Computed values

| crystal | space group | case | method | result | observed |
|---|---|---|---|---|---|
| rhombohedral As6 Ga28 N1 P21(10-11) surface | R3 | - | r²SCAN | surface energy 1.00 J/m2 | - |
| orthorhombic C1 Sc1 Zr1 | Imma | - | r²SCAN | net magnetic moment 0.00 μB/atom | - |
| Pd3AlTaSe4 | P-43m | - | r²SCAN | formation energy -0.34 eV/atom | - |
| hexagonal B6 Cs1 N6 O6 Ti12 | P-62m | - | r²SCAN+rVV10 | calculated band gap 0.00 eV | - |
| wurtzite beryllium telluride | P6_3mc | - | r²SCAN+rVV10, without spin-orbit coupling, averaged at 300 K, over all directions | mean hole mass 0.59 mₑ | - |
| orthorhombic O48 Sr15 Te1 Ti16 | Fmm2 | - | HSE06 | net magnetic moment 0.00 μB/atom | - |
| hexagonal Ac2 P1 Sb1 | P6_3/mmc | - | HSE06 | calculated least direct gap 0.55 eV; calculated band gap with spin-orbit coupling 0.00 eV | - |
| In2Ge2O7 | Fd-3m | - | HSEsol | formation energy -1.77 eV/atom | - |
| orthorhombic Cu1 K1 S1 | Pnma | - | HSE06 | calculated band gap 2.97 eV | - |
| tetragonal Hf1 Mg1 N2(001) surface | I4_1/amd | - | r²SCAN | surface energy 1.40 J/m2 | - |
| cubic Ba1 Hf1 K1 O6 W1(211) surface | F-43m | - | r²SCAN | surface energy 1.42 J/m2 | - |
| Tl(IO3)(SeO4) | P-1 | - | r²SCAN+rVV10 | density 5.92 g/cm³; energy above competing phases 15 meV/atom; cohesive energy 3.24 eV/atom | - |
| trigonal Al1 Re1 Ru1 Si2 | P3m1 | - | r²SCAN | formation energy -0.18 eV/atom | - |
| tetragonal silicon ditelluride | I-42d | no spin | r²SCAN+rVV10 | density 4.73 g/cm³; cohesive energy 3.35 eV/atom | SiTe2 (CdI2 type, P-3m1): density = 4.39 g/cm³ (pycnometry) |
| Nd2Ti2O7 | Fd-3m | (331) surface | r²SCAN | surface energy 1.16 J/m2 | - |
| orthorhombic Nb1 Ni2 Ta3 | Fmm2 | - | r²SCAN | root-mean-square Fermi velocity 3.10 10⁵ m/s; plasma frequency along a 4.34 eV; plasma frequency along b 3.69 eV; plasma frequency along c 3.49 eV | - |
| tetragonal C1 Pa1 Si2 V2(102) surface | P4/mmm | - | PBEsol | surface energy 2.42 J/m2 | - |
| CsSc4SnO2Te2 | P-3m1 | (0001) surface | r²SCAN | work function 2.26 eV | - |
| CsBOTe | R-3c | - | HSE06 | calculated band gap 3.62 eV | - |
| tetragonal Ag1 Hg3 Pd4 | P4/mmm | - | r²SCAN | density 13.78 g/cm³; energy above competing phases -6 meV/atom; cohesive energy 2.80 eV/atom; states at Fermi level 0.26 per eV per atom | - |
| hexagonal dinickel phosphide | P-62m | hydrogen interstitial | r²SCAN | binding energy of one added H atom -1.30 eV; volume that one added H atom takes up 4.8 Å³; change of the cell's net moment with one H atom added 0.00 μB | - |
| orthorhombic F4 Mg1 Ra1 | Cmcm | - | r²SCAN+rVV10 | shear modulus 37 GPa; Young's modulus 93 GPa | - |
| monoclinic Hf5 N9 Sr4 | P2_1/m | - | r²SCAN | net magnetic moment 0.00 μB/atom | - |
| Pb2Al6SnSi6O24 | P-3 | - | HSE06 | calculated band gap 5.12 eV | - |